Calculated properties

## palladium incorporated at one Si lattice site 1.5 Å beneath the CoSi2(111) surface (Si-terminated), Pd does not stay on-site when relaxed
rev-vdW-DF2 results
signed vertical distance of Pd above the clean slab's top atoms: 0.64 angstrom
off-centre displacement of the palladium atom: 2.10 angstrom
Pd–Si NN distance: 2.36 angstrom
Pd–Co NN distance: 2.59 angstrom
Bader effective charge of Pd: -0.54 e
max. host atom displacement: 0.18 angstrom